Computed values

bare Mo(110), butanal adsorbed, 1.12 nm² cell by r²SCAN+rVV10 => shortest distance from the molecule's O to the surface's Mo 2.08 Å, shortest distance from the molecule's C to the surface's Mo 2.26 Å, elongation of the molecule's most stretched C-O bond on adsorption 18 %, net Bader charge of the adsorbed molecule -1.02 e